DFT results

HSE06 at r²SCAN's lattice run on diamond cubic Si (Fd-3m), N on Si's site next to interstitial O, charge +1, Cs symmetry, local vibrational mode: the 2nd highest of 3 finished: harmonic wavenumber for a supercell of 64 lattice sites with single-k-point sampling = 651 1/cm
r²SCAN+rVV10//rev-vdW-DF2 run on detachment of the C(CHCH₃)CHCHCHCHCH ring from Ru(cyclo[C(CHCH₃)CHCHCHCHCH])* on Ru(10-11), with both the ring and Ru remaining adsorbed (remark: this method puts whole depositions too far uphill) finished: reaction energy with each species adsorbed separately = -0.17 eV
r²SCAN-D4//PBE0-D3(BJ) run on the gas-phase reaction Pt(CH3)2(cod) → Pt(CH3)(cod) + CH3, cod: 1,5-cyclooctadiene (remark: not checked against measurements) finished: ΔH_rxn at 298 K = 280.3 kJ/mol
transition-state theory on r²SCAN+rVV10 run on a-SiO₂ with an OH site density of 4.1 sites/nm², reaction O-H* + MoO2Cl2 → O-MoO2Cl* + HCl at a full inhibitor layer of (3-aminopropyl)triethoxysilane (bound by APTES + H* → SiC7H18NO2* + C2H6O; 1.4 per nm²), less one molecule per cell,, 1.45 nm² slab cell, gas phase at 10 Pa (remark: not checked against measurements; one patch of a glass that a learned potential made; the slab has a lower form; with estimated vibrations) finished: common logarithm of the net per-site reaction rate in s⁻¹ at 250 °C, competition from other reactions ignored = -0.8, common logarithm of the net per-site reaction rate in s⁻¹ at 400 °C, competition from other reactions ignored = -0.8, common logarithm of the net per-site reaction rate in s⁻¹ at 550 °C, competition from other reactions ignored = -0.8
rev-vdW-DF2//r²SCAN+rVV10 run on pristine (100) surface of TiN, reaction Mo(C6H6)2 → C12H11Mo* + H* (by C-H scission, on the surface's metal atoms) at a full inhibitor layer of aniline (bound by aniline → C6H6N* + ½ H2; 4.5 per nm²), less one molecule per cell,, A = 1.78 nm² per cell (remark: not checked against measurements; other bonds change too) finished: activation barrier relative to the adsorbed state = 1.08 eV
DD-PBE0 run on H interstitial in amorphous In-Ga-O (In:Ga = 2:1), N = 180 atoms, sample 1 (remark: a learned potential made the glass; the activation energy is too high, to judge by measurements) finished: percolation barrier for migration, referenced to the deepest site, charge +1 = 1.33 eV
PBEsol on rescaled r²SCAN geometries run on copper dialuminide (I4/mcm), unsupported (110) film with a thickness of 3.96 nm, made, 37 atomic layers, symmetric Al termination, as-cut d12 = 1.35 Å to the subsurface Al layer, T = 300 K, I ∥ [1-1-1] (remark: not checked against measurements) finished: ballistic conductance per unit width G/W = 40.9 G₀/nm, ballistic conductance per unit area = 0.800 ×10¹⁵ S/m², ballistic conductance per unit area relative to bulk = 0.814, electrical conductivity normalized to the bulk value for the same constant relaxation time = 0.654
r²SCAN-D4//PBE0-D3(BJ) run on gas-phase reaction WO2HI → WO2 + HI (remark: not checked against measurements) finished: heat of reaction at 298 K (ΔH, negative if exothermic) = 377.0 kJ/mol
rev-vdW-DF2//r²SCAN+rVV10 run on ScF₃(100) surface at a six-coordinate site, reaction ScCl* + 2 F* → Sc vacancy + ScF2Cl(g) at a top Sc atom (originally bonded to 6 F), surface area of 1.62 nm² per cell (remark: not checked against measurements; includes a rearrangement of the surface; the vacancy's form may be peculiar to r2SCAN+rVV10) finished: E_des of the etch product = 4.37 eV
PBE0-D3(BJ) run on gas-phase reaction PMe2(OiPr) → PMe2 + OiPr (remark: not checked against measurements) finished: bond dissociation enthalpy at 298 K = 338.9 kJ/mol, reaction entropy at 298 K and 1 bar = 184 J/(mol K)
RPBE//rev-vdW-DF2 run on CoF3 (R-3c) (remark: not checked against measurements; open d shells are described poorly without a U) finished: ΔHf(298 K) from Co(s) and F₂(g, 1 bar), harmonic approximation = -1.573 eV atom⁻¹
RPBE on rescaled rev-vdW-DF2 geometries run on one substitutional gallium atom on the molybdenum sublattice 1.2 Å below the hexagonal MoSi₂(10-11) surface terminated by silicon, Ga moves off-site on relaxation (remark: the same calculation in rev-vdW-DF2 missed its lab check on pure metals) finished: formation energy of substitutional Ga at the Mo site relative to GaH₃(g) − 3/2 H₂(g) and Mo(s) = 0.42 eV, ΔE_seg (this site minus the equivalent site at 4.6 Å depth) = -2.26 eV
PBE0-D3(BJ)//ωB97X-D3(BJ) run on gas-phase ligand exchange Ir(acac)(CO)2 + SiH3N(CH3)2 → Ir(N(CH3)2)(CO)2 + SiH3OC(CH3)(CHC(CH3)(O)), acac: acetylacetonate (remark: not checked against measurements; a far lower saddle may exist) finished: ΔHTS (298 K, singlet, step 1 of 2, vs. separated reactants) = 39.9 kJ/mol
PBEsol + Boltzmann transport with a constant mean free path run on Mg3Sn (P63/mmc), r2SCAN structure (remark: the same calculation in r2SCAN missed its lab check) finished: apparent carrier conc. n_Hall at 295 K (from magnitude of avg. RH) = 2.32 ×10²² cm⁻³, Hall mobility at 295 K divided by the mean free path in nm = 2.51 cm² V⁻¹ s⁻¹
harmonic transition-state theory on rev-vdW-DF2 run on reaction Cu(dmap)2* + O* → Cu(CH3N(CH3)CH2C(CH3)O)(dmap)* + OH* on Cu(111), dmap: 1-dimethylamino-2-propoxide (remark: this method missed its lab check on barriers) finished: log10 k_fwd (s⁻¹ per site, unit coverages) at 200 °C = 6.2, log10 k_fwd (s⁻¹ per site, unit coverages) at 300 °C = 7.5, log10 k_fwd (s⁻¹ per site, unit coverages) at 400 °C = 8.4, log10(k_rev/s⁻¹) at 300 °C, per site at unit coverages = 1.8
LAK on r²SCAN geometries run on amorphous oxide with a metal composition of In:Ga:Zn = 3:2:1, O atom (neighbours Zn at 1.93 Å (which has 4 O), Zn at 2.00 Å (4 O), In at 2.15 Å (6 O), In at 2.37 Å (6 O); H at 2.27 Å; 2.28 Å from the defect) at interstitial H (charge 0; as H on metal; nearest metals Zn at 1.7 Å, Ga at 2.5 Å, In at 2.8 Å, Ga at 2.9 Å and In at 2.9 Å) (remark: a learned potential made the glass; this form is never the stable one in HSE06) finished: atomic s spin population ρs in the PAW sphere = 0.008 electrons, p-orbital spin population in the atom's PAW sphere = 0.222 electrons
DD-PBE0 on HSE06 geometries run on anatase (titanium dioxide), Cu(Ti) defect, charge q = +1, electron spin 2, symmetry ≈ Cs (remark: a lower, rearranged state exists) finished: total spin-up minus spin-down population of the Cu atoms = 1.04 electrons, total spin-up minus spin-down population of the O atoms = 3.02 electrons, total spin-up minus spin-down population of the Ti atoms = -0.06 electrons
HSE06 on r²SCAN+rVV10 geometries run on 180° (010) wall between ferroelectric domains of Pca21 orthorhombic HfO₂, tetragonal mode not reversed, polar layers unshifted, strain ⊥ P: -1.5% along a, 0% along b (remark: not checked against measurements) finished: DW energy = 395.3 mJ/m², Eb for whole-wall migration by one step, oxygen staying within its cation tetrahedron = 48.9 mJ/m²
r²SCAN with semicore states run on amorphous oxide with a metal composition of In:Ga:Zn = 2:1:2, Zn atom (bonded to 4 O at 1.95 to 2.09 Å), undefected host, quenched structure no. 3 (remark: such values missed their lab check; a learned potential made the glass; the sign means little, as η is near 1) finished: C_Q (e²qQ/h) of ⁶⁷Zn = 18.4 MHz
ωB97M-V//ωB97X-D3(BJ) run on gas-phase dissociative ionization e⁻ + Zn(NHtBu)2 → Zn(NHtBu)⁺ + NHtBu + 2 e⁻ (remark: not checked against measurements) finished: thermochemical threshold at 0 K = 10.83 eV
binary-encounter-Bethe (BEB) theory on Hartree-Fock orbitals with an ωB97M-V threshold run on gaseous ZrCl3(OEt), name: trichloro(ethoxo)zirconium (remark: not checked against measurements; Hartree-Fock's electronic state may differ from DFT's) finished: kiz (Maxwellian, Te = 2 eV) = 2.8e-16 m³/s, kiz (Maxwellian, Te = 3 eV) = 2.9e-15 m³/s, kiz (Maxwellian, Te = 5 eV) = 2.2e-14 m³/s, kiz (Maxwellian, Te = 10 eV) = 1.3e-13 m³/s
r²SCAN+rVV10 run on RP Sr₃Zr₂O₇, (001) film at +2% biaxial strain, space group Cmc21 (remark: not checked against measurements) finished: strain energy referenced to the fully relaxed, stress-free cell = 94.0 meV per formula unit, average in-plane stress (tensile positive) = 4.3 GPa
rev-vdW-DF2 on r²SCAN+rVV10 geometries run on one Ir atom on free-standing pristine monolayer 1H-MoSe2 (remark: the same calculation in r2SCAN+rVV10 missed its lab check) finished: Eb at the lowest-energy site, relative to the free atom (positive = bound) = 3.20 eV, energy at the penetration transition state, referenced to the free atom = -2.05 eV
DFT (r2SCAN) run on sinoite (disilicon dinitride oxide), Bᵢ defect finished: r_min(B–O), charge state q = -3 = 1.47 Å